Calculated properties

Q: What does DD-PBE0 on HSE06 geometries give for the N–N complex (N<sub>O</sub>–N<sub>O</sub>) in bixbyite indium sesquioxide (charge +3, spin 1/2, about C1 symmetry, nucleus: In with 5 O at 2.09 to 2.20 Å and 1 N at 2.45 Å, 2.45 Å from the atom with the most spin)?
A: The ¹¹⁵In nuclear quadrupole coupling constant is 251 MHz and the N↑ − N↓ in the atom's Voronoi cell is 0.024 electrons.

Task: estimate the DFT-HSE06 result for the vacancy–Sn complex (V<sub>Zn</sub>–Sn<sub>In</sub>) in monoclinic indium gallium zinc oxide (InGaZnO<sub>4</sub>) in P2/m, monoclinic (Ga and Zn ordered in rows, charge 0, spin 1/2, on the In site with 6 O at a mean 2.19 Å, about C1 symmetry, nucleus: In with 6 O at 2.13 to 2.24 Å, 3.3 Å from the atom with the most spin) (remark: this charge is never the stable one).
Answer: ¹¹⁵In nuclear quadrupole coupling constant 203 MHz, EFG asymmetry (V<sub>xx</sub> − V<sub>yy</sub>)/V<sub>zz</sub> 0.82, N↑ − N↓ in the atom's Voronoi cell -0.001 electrons and local p-channel spin population (PAW-sphere projection) -0.001 electrons